First-principles data

Hf4ZrS8Te2, P substituting for S (site 2 of 4) in a sheet, 1 in 24 by GGA-PBEsol -> calculated highest occupied to lowest unoccupied eigenvalue gap 0.000 eV
CsClF2 in Pnnm, No. 58, neutral vacancy on the Cl sublattice (V_Cl), 32-atom host supercell by SOGGA -> net μ_spin per cell 1 Bohr magnetons, maximum local spin moment 0.237 Bohr magnetons
IrRhZn4Si2 in P-6m2, (11-20) surface, 8.1 Å film by HSE06 hybrid DFT -> DOS within ~0.2 eV of EF 0.199 states/eV per atom
Mg9AgIn2 in P4/mmm, No. 123 by r2SCAN meta-GGA -> unit-cell parameter a 4.400 Å, lattice parameter c 13.26 Å